Within r2SCAN meta-GGA, a (011)-oriented surface of BaPd<sub>4</sub>B (space group Pnma) (BaPd termination above PdB) is found to have an E<sub>surf</sub> of 1.0 J m-2.